1. intermetallic SrMgPd(101) (Pnma), SrPd-terminated, with Sr beneath: r²SCAN γ$_{surf}$ 0.64 J m-2
2. intermetallic Sr$_5$Ag$_2$Zn(110) (I4/mcm), terminated by half a layer of Sr$_2$Zn$_2$, with 2 Sr beneath: r²SCAN γ$_{surf}$ 0.57 J m-2
3. lithium strontium antimonide LiSrSb (Pnma), (001) surface plane, Sr-terminated, with Sb beneath: r2SCAN+rVV10 γ$_{surf}$ 0.82 J m-2
4. strontium vanadium fluoride SrVF$_5$ (P2$_1$/c), (001) surface plane, F-terminated, with F and F beneath: r2SCAN+U γ$_{surf}$ 0.40 J m-2
5. Ni$_2$P$_2$O$_7$(11$\bar{1}$) (C2/m), terminated by half a layer of O, with half a layer of O and P beneath: r2SCAN+U γ$_{surf}$ 1.10 J m-2
6. intermetallic LaPtSn$_3$(131) (Cmmm), PtSn$_3$-terminated, with 2 La beneath: r²SCAN γ$_{surf}$ 0.72 J m-2
7. Ge$_3$O$_4$(110) (P4$_2$/mbc), Ge-terminated, with O beneath: r²SCAN γ$_{surf}$ 0.30 J m-2
8. indium aluminum nitride InAl$_3$N$_4$ (Cm), (010) surface plane, InAl$_3$N$_4$-terminated, with InAl$_3$N$_4$ beneath: r²SCAN γ$_{surf}$ 1.95 J m-2
9. delafossite AgLuO$_2$(01$\bar{1}$2), O-terminated, with LuAg beneath: r²SCAN γ$_{surf}$ 0.84 J m-2
10. strontium platinum hafnium oxide Sr$_2$PtHfO$_6$ (P2$_1$/c), (10$\bar{1}$) surface plane, terminated by 2 O, with O beneath: r²SCAN γ$_{surf}$ 1.69 J m-2
11. La3FeAlS7 (P63), (11-20) surface, ending in La over La: r²SCAN γ$_{surf}$ 0.76 J m-2
12. BeNa$_2$GeO$_4$(10$\bar{2}$) (P2$_1$/c), Na-terminated, with O beneath: r²SCAN γ$_{surf}$ 0.62 J m-2
13. tokyoite (Ba$_2$MnV$_2$O$_9$H), (10$\bar{1}$) surface plane, terminated by 2 O (out of BaO$_2$), with Ba (out of BaO$_2$) and 2 V beneath: r2SCAN+U γ$_{surf}$ 0.71 J m-2
14. Ba3SiI2 (Fddd), (111) surface, ending in Ba over I: r2SCAN+rVV10 γ$_{surf}$ 0.49 J m-2
15. yttrium sulfide Y$_2$S$_3$ (Pnma), (001) surface plane, Y-terminated, with S beneath: r²SCAN γ$_{surf}$ 0.97 J m-2
16. strontium gold germanide SrAu$_3$Ge (P4/nmm), (100) surface plane, terminated by half a layer of Au, with SrAuGe beneath: r²SCAN γ$_{surf}$ 0.67 J m-2
17. ruthenium silicide Ru$_5$Si$_3$ (Pbam), (010) surface plane, terminated by half a layer of RuSi, with Ru beneath: r²SCAN γ$_{surf}$ 2.49 J m-2
18. GaGeSb(10$\bar{1}$0) (P$\bar{3}$m1), terminated by half a layer of Ga, with GeSb beneath: r2SCAN+rVV10 γ$_{surf}$ 0.94 J m-2
19. BaCo$_2$As$_2$O$_8$(01$\bar{1}$2) (R$\bar{3}$), O-terminated, with Co beneath: r2SCAN+U γ$_{surf}$ 0.68 J m-2
20. HfBiSbO$_6$(0001) (P$\bar{3}$1c), terminated by half a layer of Bi, with 3 O beneath: r²SCAN γ$_{surf}$ 0.62 J m-2
21. ScF3 (P6/mmm), (21-30) surface, ending in half a plane of ScF over F: r²SCAN γ$_{surf}$ 0.50 J m-2
22. NdPS(100) (Pnma), P-terminated, with NdS beneath: r²SCAN γ$_{surf}$ 0.75 J m-2
23. thulium nickel germanide TmNiGe$_2$ (Cmcm), (131) surface plane, Ni-terminated, with Ge beneath: r²SCAN γ$_{surf}$ 1.03 J m-2
24. C9H7AgBF4N7 (P21/m), (001) surface, ending in 2 F over B: r2SCAN+rVV10 γ$_{surf}$ 0.22 J m-2
25. intermetallic LaNi$_2$Rh$_3$(10$\bar{1}$1) (P6/mmm), terminated by half a layer of Rh, with Ni beneath: r²SCAN γ$_{surf}$ 2.03 J m-2
26. YGe (Pnma), (210) surface, ending in Ge over Y: r²SCAN γ$_{surf}$ 1.02 J m-2
27. wurtzite InP(10$\bar{1}$0) (P6$_3$mc), InP-terminated, with InP beneath: r2SCAN+rVV10 γ$_{surf}$ 0.75 J m-2; vs observed: InP (F-43m): surface energy = 0.86 J/m² ((110) face, fracture surface energy)
28. NiAs-type BiRh(10$\bar{1}$1), terminated by half a layer of Rh, with Bi beneath: r²SCAN γ$_{surf}$ 0.78 J m-2
29. YSbF$_8$(001) (P2$_1$/m), terminated by half a layer of F, with half a layer of F and Sb beneath: r²SCAN γ$_{surf}$ 0.19 J m-2
30. intermetallic NdCr$_4$Al$_8$(110) (I4/mmm), terminated by half a layer of Cr, with 2 Al beneath: r²SCAN γ$_{surf}$ 1.76 J m-2
31. barium indium iridium oxide Ba$_4$InIr$_3$O$_{12}$ (C2/m), (20$\bar{1}$) surface plane, terminated by half a layer of In, with Ba beneath: r²SCAN γ$_{surf}$ 0.84 J m-2
32. red HgI$_2$(114), terminated by half a layer of I, with half a layer of Hg, half a layer of I and I beneath: r2SCAN+rVV10 γ$_{surf}$ 0.21 J m-2